Simulation summary

| compound | system | functional | distance between the Ge and I atoms that become bonded in the reaction [angstrom] | Mayer bond order of the Ge–I bond formed in the reaction |
|---|---|---|---|---|
| the product complex of the gas-phase ligand exchange TaI5 + GeH4 → TaHI4 + GeH3I | singlet | ωB97X-D3(BJ) | 2.51 | 0.93 |